Calculated properties

## gaseous CuCl2⁺, singlet, rearranged, cation of: copper dichloride
ωB97X-D3(BJ) results
shortest copper–chlorine distance: 2.357 Å
Cl–Cu–Cl interatomic angle: 48 deg